First-principles data

amorphous InGaZnO4 (a-InGaZnO4), Ga atom (bonded to 4 O; 2.59 Å from the defect) at interstitial H (charge +1; as a hydroxyl; nearest metals Ga at 2.3 Å, In at 2.6 Å, Ga at 2.6 Å, Zn at 2.7 Å and Ga at 2.9 Å) by HSE06 on r2SCAN geometries (remark: such values missed their lab check; a learned potential made the glass) -> quadrupole coupling C_Q of ⁷¹Ga 21.0 MHz